[r2SCAN meta-GGA] Cd1 Ge2 P2 (No. 1): O2 mass uptake (step 1) = 17.5 %
[r²SCAN+rVV10] As3 K2 Sb1 Te2 (No. 1): O2 mass uptake (step 1) = 4.7 %
[r²SCAN+rVV10] CsNa5As2 (Immm): O2 mass uptake (step 1) = 4.0 %
[r²SCAN+rVV10] ZnGe5As2 (P-4m2): O2 mass uptake (step 1) = 22.1 %
[r²SCAN+rVV10] Au1 Pt1 Se3 (No. 12): O2 mass uptake (step 1) = 5.1 %
[r²SCAN+rVV10] S1 Se1 (No. 5): O2 mass uptake (step 1) = 28.8 %
[r2SCAN meta-GGA] PtAsP (P213): O2 mass uptake (step 1) = 10.6 %
[r2SCAN meta-GGA] ZnGeN2 (P-42c): O2 mass uptake (step 1) = 28.9 %
[r²SCAN+rVV10] CsHg2Se3 (C2): O2 mass uptake (step 1) = 0.6 %
[r²SCAN+rVV10] CsNaTiS3 (Cmcm): O2 mass uptake (step 1) = 5.3 %
[r²SCAN+rVV10] Hg1 S2 Se1 (No. 5): O2 mass uptake (step 1) = 18.6 %
[r2SCAN meta-GGA] Ag3Cu2Au3S4 (R-3m): O2 mass uptake (step 1) = 10.9 %